Calculated properties

With r2SCAN+rVV10, we obtain for CdHg2ZnS4 (R3m) a conduction-band effective mass of 0.08 m₀.
With SCAN, we obtain for Ba2Sr2P2O (I4/mmm) a conduction-band effective mass of 0.27 m₀.